Calculated properties

CoNbSi in F-43m, no. 216 by HSE -> calculated lowest direct band-gap energy E_dir 1.915 eV
GaInYLu in P4mm, no. 99 by r²SCAN -> calculated E_g 0.00 eV